First-principles data

| Crystal | Case | Theory | Remark | Log10 of the backward rate constant in s⁻¹ (300 °C, per site at unit coverages) |
|---|---|---|---|---|
| reaction Si3H8* → SiH3SiH2* + SiH3* on Ni-terminated δ-Ni2Si(100) (axes b < a < c) precovered with 5.7 CO per nm² | 1.05 nm² of surface per periodic cell | harmonic transition-state theory on r²SCAN+rVV10//rev-vdW-DF2 | the same calculation in rev-vdW-DF2 missed its lab check on clean surfaces' barriers; the layer rearranges into a higher form than its reference, and a lower one may exist; the barrier may be too high, as the path starts above the reactants' lowest state | -8.5 |